First-principles data

compound, space group, functional, mean distance from Cl to its 6 nearest neighbours [Å]
Fr3KBrCl3, Amm2, HSE06, 3.522